{"compound": "aqueous cleavage of the Si-O bond of Si(OH)2-O in the ring Si(OH)2O(Si(OH)2O) (a cluster model of strained SiO2) by H3PO4", "system": "3 extra explicit H2O, [etchant] = 1 M, associative pathway", "method": "ωB97M-V/SMD//B3LYP-D4", "remark": "this method missed its lab check", "electronic energy change on forming the reactant complex from the isolated reactants [kJ mol⁻¹]": -56.6, "electronic energy of adduct IM1 with respect to the separated reactants [kJ mol⁻¹]": -68.8, "electronic energy of TS2 (H transfer) relative to the separated reactants [kJ mol⁻¹]": -57.7, "ΔEel(separated reactants → adduct IM2) [kJ mol⁻¹]": -68.7, "electronic energy of the third transition state relative to the separated reactants (Si-O breaks and 3 H transfers) [kJ/mol]": -50.3, "ΔEel(separated reactants → product complex) [kJ mol⁻¹]": -146.4}
{"compound": "Ru(0001), with a quarter layer of O in hcp hollows (2×2)", "system": "F atom (in a molecule with no bond to the surface; bonded to Cl; F-Cl 1.67 Å) of intact adsorbed ClF3, coverage 0.99 per nm²", "method": "PBEsol ΔSCF on r2SCAN+rVV10 geometries", "remark": "its lab check passed, but had no case like this; partly dissociated, with a bond stretched by over 18%; at best metastable, as a reacted form is lower; a charge-transfer final state, so the main line may lie higher", "binding energy Eb of the fluorine 1s level with respect to the Fermi energy after calibration to one experimental line [eV]": 683.69}
{"compound": "cleavage of the Ga–O bond by aqueous Cl⁻ in the Ga(OH)₂(H₂O)-OGa(OH)₂(H₂O) cluster model of Ga₂O₃", "system": "3 additional explicit H₂O, etchant at 1 mol L⁻¹, path starting with binding of the new group at the metal center", "method": "ωB97M-V/SMD//B3LYP-D4", "remark": "this method missed its lab check; includes the metal's uptake of water; the metal may hold too few waters; forms with a further bridge, which can be much lower, were left out", "electronic energy change on forming the reactant complex from the isolated reactants [kJ mol⁻¹]": -77.5, "Eel(TS1) − Eel(separated reactants) for Ga–Cl bond formation with H transfer [kJ mol⁻¹]": -69.5, "ΔE_elec (separated reactants → INT, bond intact, new metal-bound group other than H2O) [kJ mol⁻¹]": -93.2, "second-step (Ga–O bond scission) transition-state electronic energy relative to the reactants at infinite separation [kJ mol⁻¹]": -68.2, "ΔEel(separated reactants → product complex) [kJ mol⁻¹]": -78.0}
{"compound": "W (tungsten)", "space_group": "Im-3m, #229", "system": "substitutional Nb dopant (NbW)", "method": "RPBE + defect scattering theory", "remark": "spin-orbit coupling would change it", "specific residual resistivity (dilute limit) [μΩ cm per at.%]": 0.326}
{"compound": "diamond-cubic Ge", "space_group": "Fd-3m", "system": "As on Ge's site next to interstitial F, in its lowest form at each charge", "method": "DD-r2SCAN", "P_min (q = 0), lowest principal value of the elastic dipole tensor Pij (P > 0 for expansion) [eV]": 4.0, "intermediate eigenvalue of the elastic dipole tensor in charge state 0 (positive for lattice expansion) [eV]": 4.0, "maximum eigenvalue of the elastic dipole tensor Pij for q = 0 (positive = expansive) [eV]": 4.9}
{"compound": "electron-induced heterolytic cleavage TiOI₂ → TiI₂⁺ + O⁻ in the gas phase", "method": "B2GP-PLYP-D3(BJ)//ωB97X-D3(BJ)", "remark": "not checked against measurements", "thermochemical onset at 0 K [eV]": 13.22}
{"compound": "amorphous phase of In-Ga-Zn-O with 2:1:1 cation stoichiometry", "system": "10 O atoms (those within 4 Å of the defect) at an O vacancy (charge +2; the missing O was bonded to 3 In and 1 Zn; nearest metals In at 2.1 Å, In at 2.4 Å, Zn at 2.5 Å, In at 2.8 Å and Zn at 3.1 Å)", "method": "r²SCAN", "remark": "not checked against measurements; a learned potential made the glass; includes a lasting rearrangement of the glass; without the cell's charged background, about 0.2 eV higher per unit of positive charge", "site-averaged initial-state O 1s CLBE shift relative to the same sites without the defect [eV]": -0.04}
{"compound": "gas-phase reaction SiH(NMe2)3 → SiH2(NMe2)2 + MeN=CH2", "method": "ωB97M-V//PBE0-D3(BJ)", "remark": "not checked against measurements", "enthalpy of reaction at 298 K [kJ mol⁻¹]": 166.4, "free energy change ΔG for the reaction at 298 K, 1 bar [kJ mol⁻¹]": 113, "free energy change ΔG for the reaction at 500 K, 1 bar [kJ mol⁻¹]": 76, "free energy change ΔG for the reaction at 700 K, 1 bar [kJ mol⁻¹]": 39}
{"compound": "the reaction Co(tmeda)Cl2* → CoCl2* + tmeda* on Co(0001)", "system": "tmeda: tetramethylethylenediamine", "method": "harmonic transition-state theory on optB88-vdW//rev-vdW-DF2", "remark": "the same calculation in rev-vdW-DF2 missed its lab check on barriers; a bond is so stretched that an adsorbate may be little more than its pieces; a lower path, on which other bonds change too, may exist; the barrier may be far too high, as the path may not begin at the reactant's lowest pose; it probably has a faster way to split; only an estimate, as no saddle converged", "200 °C forward rate constant, log10(k/s⁻¹)": -7.4, "300 °C forward rate constant, log10(k/s⁻¹)": -4.0, "400 °C forward rate constant, log10(k/s⁻¹)": -1.6}
{"compound": "zinc-blende silicon carbide", "system": "carbon vacancies, q = +2, without phonon-carrier scattering", "method": "HSE06 (partly with r2SCAN force constants) + T-matrix and Boltzmann transport", "remark": "the same calculation in r2SCAN missed its lab check on dopants that give free carriers; the defect's scattering is probably a little low; may not be converged in the phonon mesh; from a small supercell, whose images affect the defect strongly; a lower structure may have been missed; this charge state may not be the stable one", "critical defect density nc for a 10% loss of lattice thermal conductivity (LTC) at 300 K [per cm³]": 3.1e+18, "critical defect density nc for a 50% loss of lattice thermal conductivity (LTC) at 300 K [per cm³]": 6.3e+19}
{"compound": "the gas-phase dissociative electron attachment e⁻ + SiMe2(NEt2) → SiMe2⁻ + NEt2", "method": "B2GP-PLYP-D3(BJ)//ωB97X-D3(BJ)", "remark": "not checked against measurements", "thermochemical onset at 0 K [eV]": 2.53}
{"compound": "gas-phase reaction AlEt3(thf) → AlEt3 + THF", "system": "thf: tetrahydrofuran", "method": "r2SCAN-D4//PBE0-D3(BJ)", "remark": "this method missed its lab check", "bond dissociation energy at 298 K (as an enthalpy) [kJ mol⁻¹]": 97.3}
{"compound": "a-SiOCN containing 11 at.% H (Si₄₀O₄₀N₁₈C₁₀H₁₄ cell)", "system": "reaction Si-O + H2 → Si-H + H-O of one molecule with one Si-O bond, at one 1.68 Å bond picked for a low transition state, with the attacked Si bonded to 2 O, 1 N and 1 C, and the leaving O to 2 Si at an angle of 153° to the bond, in the product", "method": "r2SCAN+rVV10", "remark": "the glass is a bond-switching model", "Bader effective charge of the Si being attacked [e]": 2.89, "QTAIM charge of the leaving O atom [e]": -1.44, "Bader charge on the attacking H atom of the molecule [e]": -0.64, "AIM charge on the hydrogen atom being transferred [e]": 0.62}
{"compound": "isolated neutral B–Ne diatomic system", "system": "screened-to-unscreened ratio of the internuclear potential, for the lowest state found", "method": "scalar-relativistic r2SCAN", "remark": "not checked against measurements", "screening function Φ(R = 1.2 Å)": 0.00751, "screening function Φ(R = 1.3 Å)": 0.00584, "screening function Φ(R = 1.4 Å)": 0.00467, "screening function Φ(R = 1.5 Å)": 0.00377, "screening function Φ(R = 1.6 Å)": 0.00305, "screening function Φ(R = 1.8 Å)": 0.00192}
{"compound": "interfacial Ta in the Ir(111)/Ti-TiN(111) coincidence interface (Ti-terminated TiN)", "system": "1 solute per 1.02 nm², 16:13 surface unit cell match, twist angle 13.9°, TiN strain 0.8% and 0.8%", "method": "r²SCAN", "remark": "not checked against measurements; an idealized interface, with no sites tried inside the TiN; the conductor would break within itself first", "solute free-surface segregation energy, Ir fracture surface vs bulk Ir substitutional site (negative if favourable) [eV]": -0.28}
{"compound": "free-standing (001) slab of monoclinic (P21/c) HfO₂ with 6 cation layers", "system": "26 Å² surface cell, 2 H₂O added to each of the top and bottom faces", "method": "HSE06 on r2SCAN+rVV10 geometries", "remark": "not checked against measurements; sensitive to the arrangement of H; the k-mesh can miss a band edge", "electron affinity (EA) based on the bulk conduction band edge, averaged over the top and bottom surfaces [eV]": 1.33}
{"compound": "amorphous HfO2 on amorphous SiO2", "system": "O vacancy (charge +2; 3.1 Å into the amorphous SiO2 from the interface; nearest its centre are O at 1.3 Å, O at 2.0 Å and Si at 2.2 Å) in a stack", "method": "PBEsol on HSE06 geometries", "remark": "atoms' shifts narrowly missed their lab check; one small model of the interface; includes a wider rearrangement of the stack", "defect-induced initial-state ΔEB(O 1s) for one atom at a distance of 1.3 Å from the defect center [eV]": 0.20, "defect-induced initial-state ΔEB(O 1s) for one atom at a distance of 2.0 Å from the defect center [eV]": 1.96, "defect-induced Si 2p core-level binding energy shift (initial-state approximation, single atom at 2.2 Å from the defect centre, lower-valued of 2 groups there) [eV]": 0.28, "initial-state ΔBE(Si 2p) due to the defect (single atom, higher ΔBE of 2 site types 2.2 Å from defect center) [eV]": 1.87, "defect-induced initial-state ΔEB(O 1s) for one atom at a distance of 2.5 Å from the defect center [eV]": 1.92, "defect-induced O 1s core-level binding energy shift (initial-state approximation, single atom at 2.7 Å from the defect centre, lower-valued of 2 groups there) [eV]": 0.33}
{"compound": "gaseous SiH(OMe)", "system": "name: hydrido(methoxo)silicon", "method": "binary-encounter-Bethe (BEB) theory on Hartree-Fock orbitals with an ωB97M-V threshold", "remark": "not checked against measurements", "σ_ion (total, electron impact, 10 eV) [Å²]": 0.263, "σ_ion (total, electron impact, 12 eV) [Å²]": 0.773, "σ_ion (total, electron impact, 15 eV) [Å²]": 1.63, "σ_ion (total, electron impact, 20 eV) [Å²]": 3.30, "σ_ion (total, electron impact, 30 eV) [Å²]": 5.77, "σ_ion (total, electron impact, 50 eV) [Å²]": 7.65}
{"compound": "NH₂ on Mo(110) in the presence of preadsorbed Cp (2.3 × 10¹⁴ cm⁻²)", "system": "1.75 nm² of surface per periodic cell", "method": "rev-vdW-DF2", "Bader charge on the adsorbate (net) [e]": -0.53, "change in work function due to adsorption [eV]": -0.02, "top harmonic vibrational frequency of the adsorbed species [cm^-1]": 3422}
{"compound": "amorphous Si3N4 with 4.3 NH2 and 4.3 NH per nm² versus amorphous SiO2 with 4.1 OH per nm²", "system": "initial uptake of (benzene)(1,3-cyclohexadiene)ruthenium with no inhibitor, precursor at 10 Pa", "method": "transition-state theory on r2SCAN+rVV10 (no better than guessing on published processes)", "remark": "this method missed its lab check on sticking probabilities; first steps on ideal surfaces, not a film's selectivity; one patch of a glass that a learned potential made; the limits are for a further step that takes 1 s or no time; the slab has a lower form; this approach missed its lab check on selectivity; uptake on Si3N4 may be too low; uptake on SiO2 may be too low", "lower limit of lg(r_Si₃N₄/r_SiO₂) at 150 °C": -18.8, "lower limit of lg(r_Si₃N₄/r_SiO₂) at 250 °C": -17.8, "lower limit of lg(r_Si₃N₄/r_SiO₂) at 350 °C": -17.0, "upper bound of the log10 uptake-rate ratio of Si₃N₄ to SiO₂ at 150 °C": -11.5, "upper bound of the log10 uptake-rate ratio of Si₃N₄ to SiO₂ at 250 °C": -6.5, "upper bound of the log10 uptake-rate ratio of Si₃N₄ to SiO₂ at 350 °C": -3.1}
{"compound": "Si dangling-bond defect of the N_2O≡Si type near the interface of Si₂N₂O on Si(001)", "system": "3.4 Å into the amorphous Si2N2O from interface 2, total charge 0, reaction: Si-H → bare Si + H on a nearby anion", "method": "HISS", "remark": "one path at one site in one model; a route with other bond changes is lower; not checked against measurements", "Ea (forward) [eV]": 3.27, "backward barrier [eV]": 0.39}
{"compound": "single Mo adatom on the Cu_0.75Al_0.25 top layer of Cu(100)", "method": "r2SCAN+rVV10", "remark": "the added element's arrangement is assumed", "closest Cu separation at the diffusion saddle point (lowest-barrier hop) [Å]": 2.48, "height above the topmost atom of the clean surface at the saddle point of the lowest-barrier hop [Å]": 2.06, "Bader charge at the saddle point of the lowest-barrier hop [e]": 0.06, "adatom spin moment magnitude (Hirshfeld) at the lowest-barrier hopping saddle point [μB]": 4.31}
{"compound": "CHNH₂* dissociation to CNH₂* + H* on Si-terminated PtSi(011) (cell axes ordered b < a < c)", "method": "harmonic transition-state theory on r2SCAN+rVV10//rev-vdW-DF2", "remark": "the same calculation in rev-vdW-DF2 missed its lab check on barriers", "200 °C forward rate constant, log10(k/s⁻¹)": -4.2, "300 °C forward rate constant, log10(k/s⁻¹)": -1.2, "400 °C forward rate constant, log10(k/s⁻¹)": 0.9}
{"compound": "two H trapped at one O vacancy in amorphous In–Ga–Zn–O with an In:Ga:Zn cation ratio of 1:4:1", "system": "averaged over sites", "method": "HSE06 (relaxed in HSE06)", "remark": "a learned potential made the glass; not checked against measurements", "lowest single-jump barrier, M–H → M′–H, charge 0 [eV]": 0.91, "metal-to-oxygen transfer barrier for one of two metal-bound H (lowest single hop, giving M–H and OH, charge state 0) [eV]": 1.11, "H₂ formation barrier from two metal-bound H (lowest single hop, charge state 0) [eV]": 1.46}
{"compound": "W(CO)₆-adsorbed α-cristobalite SiO₂ (101) surface, 4.9 single silanol groups/nm²", "system": "molecularly adsorbed at 0.61 per nm²", "method": "r2SCAN+rVV10", "minimum non-bonding separation of adsorbate O from surface H [Å]": 2.49}
{"compound": "D022 titanium trialuminide", "system": "(101)-oriented D0_22 single crystal, current direction [010], completely diffuse boundary scattering at the surfaces", "method": "r2SCAN + a Boltzmann size-effect model", "remark": "not checked against measurements; its bulk resistivity comes from a calculation that missed its lab check", "ρ_film (5 nm, 295 K) [uOhm cm]": 27.1, "ρ_film (10 nm, 295 K) [uOhm cm]": 18.6, "ρ_film (20 nm, 295 K) [uOhm cm]": 13.9}
{"compound": "cubic boron phosphide", "system": "W incorporated on the B sublattice (WB), defects of charge -1 at 1×10²⁰ cm⁻³, 300 K, single-mode relaxation time approximation, no scattering by free electrons or holes", "method": "HSE06 (partly with r2SCAN force constants) + T-matrix and Boltzmann transport", "remark": "the same calculation in r2SCAN missed its lab check on dopants that give free carriers; from a small supercell, whose images affect the defect strongly", "cut-off frequency below which phonon modes account for 50% of the lattice heat conduction [THz]": 6.4, "MFP below which phonons contribute 50% of the lattice thermal conductivity [nm]": 75}
{"compound": "Cl-covered Si(001)-2×1", "system": "reaction Ge2H6(g) + Cl* → GeH3* + GeH3Cl(g) (exchange with a surface group; the two bonds swap partners) at a surface Ge atom next to Si, 2.36 nm² cell", "method": "transition-state theory on HSE06-D3(BJ)//r2SCAN+rVV10", "remark": "not checked against measurements; a lower path may exist", "log10 of the reaction rate per free site in s⁻¹ from the gas at 1 Torr and 400 °C": -12.5, "log10 of the reaction rate per free site in s⁻¹ from the gas at 1 Torr and 600 °C": -9.3, "log10 of the reaction rate per free site in s⁻¹ from the gas at 1 Torr and 800 °C": -7.2, "log10 of the reaction rate per free site in s⁻¹ from the gas at 1 Torr and 1000 °C": -5.8, "log10 of the rate constant in s⁻¹ from the adsorbed state at 400 °C": -4.1, "log10 of the rate constant in s⁻¹ from the adsorbed state at 600 °C": -0.5}
{"compound": "Al₀.₇₅Sc₀.₂₅N with 16.7% cation-site La doping in the layered-hexagonal (h-BN-type) phase, layers held planar", "system": "lattice-matched in plane to wurtzite (0001), biaxially strained by +1%, one SQS supercell (Al₂₈Sc₁₂La₈N₄₈)", "method": "r2SCAN+rVV10", "remark": "not checked against measurements", "a lattice parameter [Å]": 3.397, "c-axis lattice parameter [Å]": 4.857}
{"compound": "wurtzite GaN", "space_group": "P63mc", "system": "vacancy of Ga, net spin 0 μB at charge +1 and 1 μB at charge 0, in a metastable form at charge 0", "method": "HSE", "remark": "the spin is unsure; may be a broken-symmetry spin state", "mass-weighted displacement ΔQ between charge states +1 and 0 [amu^½ Å]": 1.91, "largest single-atom relaxation between charge states +1 and 0 [Å]": 0.20}
{"compound": "water-induced Si–Si bond scission in the SiH₂F-SiH₃ cluster model of silicon in aqueous solution", "system": "neat H₂O, associative path, 3 added explicit H₂O", "method": "PBE0-D3(BJ)/SMD//B3LYP-D4", "remark": "this method missed its lab check; the change with temperature is unreliable; the vibrations don't confirm a saddle", "lg(k/s⁻¹) per bond from Eyring theory in pure H2O at 80 °C": -1.5, "lg(k/s⁻¹) per bond from Eyring theory in pure H2O at 160 °C": -0.3}
{"compound": "N_O at the 180° domain wall on (100) in polar orthorhombic ZrO₂ (space group Pca2_1)", "system": "with the tetragonal pattern reversed and the polar layers in register, charge -1, defect at (0.25, 0.75, 0.25) of the non-polar parent's cell, 3-fold O site, one defect per 51 Å² of wall, wall moving with oxygen crossing the cation plane", "method": "r2SCAN on r2SCAN+rVV10 geometries", "remark": "not checked against measurements", "total barrier to moving the same area of domain wall with no defect present [eV]": 0.071}